Simulation summary

adsorbate-free α-quartz SiO<sub>2</sub>(0001) terminated by siloxane bridges, etch step (*O)SiF3 + HCl(g) → *OH + SiClF3(g) (HCl breaking the last Si-O back bond; once the site has reacted with 3 HF), 1.44 nm² cell by r²SCAN+rVV10 (remark: charges from the smooth valence density) → Bader charge on the reacting Si in the TS 3.24 e, Bader charge on the reacting O in the TS -1.54 e, Bader charge on the reacting Cl in the TS -0.62 e, Bader charge on the reacting H in the TS 0.58 e
Pd_3/TiC(100) (clean surface), lowest form found, unreacted with the surface by r²SCAN+rVV10 (remark: this method missed its lab check; this method wrongly makes the bulk metal magnetic) → E/atom above the bulk metal 0.61 eV
O2 adsorbed on Rh(111) precovered with 1.3 hfac per nm², 1.57 nm² cell, hfac: hexafluoroacetylacetonate by r²SCAN+rVV10//rev-vdW-DF2 (remark: the same calculation in rev-vdW-DF2 missed its lab check on clean surfaces; the slab's lower magnetic state isn't used) → ΔE<sub>ads</sub> (negative for stable adsorption) -1.72 eV
bare Ru(0001), band of the skeletal bend at N bonded to two C, Ru and Ta (mixed with the skeletal bend at Ta bonded to four N and three Ru; the lower in wavenumber of 2 such; 3 modes per cell) at the reacting site after the step Ta(NMe2)5 → Ta(NMe2)4* + NMe2*, 1.0 nm² cell by r²SCAN+rVV10 (remark: such values missed their lab check in r2SCAN+rVV10; the product may have lower forms) → harmonic vibrational frequency (intensity-weighted average) 476 cm^-1, ω<sub>harm</sub> (D in place of H) 424 cm^-1
rutile SnO2 (space group P42/mnm), Ga on Sn's site next to Ta on Sn's site, charge +1, spin 1/2, about Cs symmetry, nucleus: Sn with 6 O at 2.06 to 2.07 Å, 4.66 Å from the atom with the most spin by r²SCAN on HSE06 geometries → ∫(ρ↑ − ρ↓) dV over the atom's Voronoi cell -0.001 electrons
zinc-blende indium monoantimonide (space group F-43m), Ca<sub>In</sub> center by HSE06 hybrid DFT (remark: an unsure finite-size correction; spin-orbit coupling matters here, and is left out; may be too deep; a charge may not be stable; this method missed its lab check) → acceptor level (1-/0) above E<sub>v</sub> 0.26 eV, acceptor level (1-/0) below E<sub>c</sub> 0.10 eV
splitting of the Hf–N bond of Hf(OH)<sub>3</sub>-NHHf(OH)<sub>3</sub> (a molecular model of the oxidised surface of hafnium nitride) on reaction with H<sub>3</sub>PO<sub>4</sub> in water, 3 further explicit waters, etchant at 1 mol/L, an alternative to the lowest path found, a path on which the metal first binds the new group by LC-ωPBE-D3(BJ)/SMD//B3LYP-D4 (remark: this method missed its lab check; the metal has fewer neighbors than in many solids, so may react far more easily than its film; the metal may hold too few waters; ωB97M-V's barriers on metals are below measured ones; forms with a further bridge, which can be much lower, were left out) → Gibbs free energy barrier at 25 °C (largest rise from the reactants or any preceding minimum) 82.9 kJ/mol
gas-phase dissociative electron attachment e⁻ + Hf(GeH3)(NMe2)3 → Hf(NMe2)3 + GeH3⁻ by B2GP-PLYP-D3(BJ)//ωB97X-D3(BJ) (remark: not checked against measurements) → thermochemical reaction threshold ΔE(0 K) 1.78 eV
β-Si<sub>3</sub>N<sub>4</sub>(0001) with NH<sub>2</sub> and NH coverages of 6.0 and 6.0 nm⁻², etch step (*N)2(*NH)SiH + HF(g) + H2O(g) → (*N)2SiHF···*NH2 + H2O(g) (HF adding across the Si-N back bond (to *NH), with H2O as the proton's relay), 1.50 nm² cell by HSE06-D3(BJ)//r²SCAN+rVV10 with a CCSD(T) cluster correction (remark: r2SCAN+rVV10 missed its lab check on barriers) → E<sub>a</sub> (from the adsorbed state) 1.37 eV, overall energy barrier (largest increase from any state to a subsequent one, including desorption) 1.37 eV
monoclinic zirconium(IV) oxide (space group P2<sub>1</sub>/c), N<sub>O</sub>–Cl<sub>O</sub> complex, charge -1, spin 1/2, on the O site with 4 Zr at a mean 2.21 Å and the O site with 3 Zr at a mean 2.09 Å, about C1 symmetry, nucleus: Cl with 3 Zr at 2.42 to 2.63 Å, 2 O at 2.63 to 2.69 Å and 1 N at 2.70 Å, part of the defect, 2.42 Å from the atom with the most spin by HSE06 hybrid DFT (remark: the isotropic part lacks core polarization; in a test radical the isotropic part was over 25% off the all-electron value) → ³⁵Cl HFC tensor principal component (smallest in magnitude) -2.41 MHz, intermediate-magnitude principal value of the ³⁵Cl hyperfine tensor -3.04 MHz, largest-magnitude principal component of A(³⁵Cl) -3.91 MHz
gaseous SnCl3(OSiH3), name: trichloro(siloxo)tin by binary-encounter-Bethe (BEB) theory on G0W0 levels//ωB97X-D3(BJ) (remark: not checked against measurements) → total ionization cross section at an incident electron energy of 12 eV 0.0131 Å², total ionization cross section at an incident electron energy of 15 eV 1.97 Å², total ionization cross section at an incident electron energy of 20 eV 6.60 Å², total ionization cross section at an incident electron energy of 30 eV 12.9 Å², total ionization cross section at an incident electron energy of 50 eV 17.7 Å², total ionization cross section at an incident electron energy of 70 eV 18.6 Å²
shorted MIM structure with TiN(001) plates and a (001)-oriented P4mm KNbO<sub>3</sub> insulator, 16 cation planes thick, ending in NbO2 below and KO above, rock-salt TiN strained to fit the film, started as one domain, polarized toward the top interface, polarity named as it started by TASK on r²SCAN+rVV10 geometries (remark: not checked against measurements; the electrode is strained by up to 6.0%; the film split into two opposed domains, so its polarization and field are only means; carriers spilled into the film in r2SCAN+rVV10, so barriers and fields reflect a pinned band edge, not the interface; rough, as the potential in the film isn't linear) → through-thickness electric field in the film (positive along P, negative against it) -1.0 MV/cm